Calculations on methoxo(methyl)bis(methylcyclopentadienyl)hafnium adsorbed on a full inhibitor layer of trimethoxy(propyl)silane (bound by Si(nPr)(OMe)3 + H* → SiC5H13O2* + CH4O; 2.5 per nm²) on amorphous HfO2 with 6.7 OH per nm² (1.19 nm² cell) with HSE06-D3(BJ)//r²SCAN+rVV10 (remark: not checked against measurements; one patch of a glass that a learned potential made) yield a non-dissociative adsorption energy (negative if bound) of -0.84 eV. Calculations on (1-ethyl-1,4-cyclohexadiene)(ethylbenzene)ruthenium adsorbed on a full inhibitor layer of trimethoxy(propyl)silane (bound by Si(nPr)(OMe)3 + H* → SiC5H13O2* + CH4O; 2.8 per nm²) on a-SiO2 with an OH site density of 4.1 sites/nm² (lateral cell area: 1.45 nm²) with r²SCAN+rVV10 (remark: not checked against measurements; crowded by its periodic images; one patch of a glass that a learned potential made; the slab has a lower form) yield a non-dissociative adsorption energy (negative if bound) of -0.60 eV. With rev-vdW-DF2//r²SCAN+rVV10, we obtain for (cyclopentadienyl)tris(dimethylamido)hafnium adsorbed on a full inhibitor layer of ethanol (bound by EtOH → C2H5O* + ½ H2; 5.7 per nm²), less one molecule per cell, on bare Ru(0001) (1.57 nm² cell) (remark: not checked against measurements) a non-dissociative adsorption energy (negative if bound) of -0.59 eV. With r²SCAN+rVV10, we obtain for (tert-butylimido)tris(dimethylamido)tantalum adsorbed on a full inhibitor layer of butanethiol (bound by BuSH → C4H9* + S* + ½ H2; 2.7 per nm²) on bare W(110) (1.48 nm² cell) (remark: not checked against measurements) a non-dissociative adsorption energy (negative if bound) of -0.92 eV. Calculations on MoCl5 adsorbed on a full inhibitor layer of methanethiol (bound by MeSH → CH3S* + ½ H2; 6.2 per nm²) on pristine (100) surface of TiN (lateral cell area: 1.78 nm²) with rev-vdW-DF2//r²SCAN+rVV10 (remark: not checked against measurements; it binds more strongly between the inhibitors; its electronic state is in doubt; the adsorbed precursor is ionized, so this holds only at about one per cell) yield a non-dissociative adsorption energy (negative if bound) of -1.14 eV. With r²SCAN+rVV10, we obtain for MoCl5 adsorbed on a full inhibitor layer of imidazole (bound by imidazole → C3H3N2* + ½ H2; 5.9 per nm²) on bare Mo(110) surface (lateral cell area: 1.54 nm²) (remark: not checked against measurements; the adsorbed precursor is ionized, so this holds only at about one per cell) a non-dissociative adsorption energy (negative if bound) of -3.98 eV. With rev-vdW-DF2//r²SCAN+rVV10, we obtain for bis(ethylcyclopentadienyl)ruthenium adsorbed on a full inhibitor layer of butanal (bound by butanal → C4H8O*; 0.9 per nm²) on amorphous Si3N4 with surface densities of 4.3 NH2 and 4.3 NH per nm² (lateral cell area: 1.16 nm²) (remark: not checked against measurements; one patch of a glass that a learned potential made; the slab has a lower form) a non-dissociative adsorption energy (negative if bound) of -0.96 eV. With ωB97M-V//r²SCAN+rVV10, we obtain for bis(ethylcyclopentadienyl)ruthenium adsorbed on a full inhibitor layer of butylphosphonic acid (bound by BuPO3H2 + OH* → PC4H10O3* + H2O; 5.4 per nm²), less one molecule per cell, on a-Al2O3 with an OH site density of 7.2 sites/nm² (lateral cell area: 1.11 nm²) (remark: not checked against measurements; one patch of a glass that a learned potential made; the reference layer relaxed to a lower form; the slab has a lower form) a non-dissociative adsorption energy (negative if bound) of -1.03 eV. Calculations on methoxo(methyl)bis(methylcyclopentadienyl)hafnium adsorbed on a full inhibitor layer of acetic acid (bound by AcOH → C2H3O2* + ½ H2; 6.7 per nm²) on bare Cu(111) (1.48 nm² cell) with rev-vdW-DF2//r²SCAN+rVV10 (remark: not checked against measurements) yield a non-dissociative adsorption energy (negative if bound) of -0.52 eV.